Task: estimate the DFT-LDA result for CuC2N2S2 (P-1).
Answer: formation energy from the elements 0.20 eV atom⁻¹